DFT results

compound & method & remark & transition-state Sc–N bond length for the bond being broken [Å] & Bader charge on the adsorbate in the transition state (net) [e] & zero-point vibrational energy correction to the forward reaction barrier [eV] \\
\hline
reaction Sc(N(CH3)2)2* → Sc(N(CH3)2)* + N(CH3)2* on Sc/Si-terminated ScSi(010) (axes c < a < b) & rev-vdW-DF2 & the saddle has no imaginary mode on a rigid slab & 3.98 & -0.73 & -0.03 \\